Simulation summary

* Cl₁₄Mo₃Ni₂ (P1̄): r2SCAN+U+rVV10 atomic volume 25.1 Å³/atom
* AgF₆Sc (Fm3̄m): HSE calculated energy band gap 3.18 eV
* Ni₂O₆PbSn (R3), double counting: following, bands: r2scan, kelvin: 600: r2SCAN+DMFT at 600 K, paramagnetic largest screened local moment along one axis from paramagnetic DMFT 1.87 μB, largest equal-time local moment along one axis in DMFT 1.91 μB
* In₂PdPtRh₂Sb₂ (P2/m): r2SCAN+rVV10 crystal density 10.48 g/cm³, cohesive energy per atom 4.66 eV per atom, N(E_F) 0.355 per eV per atom